With G₀W₀@r2SCAN, before the exciton, we obtain for rosiaite-type strontium metaantimonate a one-shot GW bandgap before subtracting the exciton binding energy of 5.68 eV.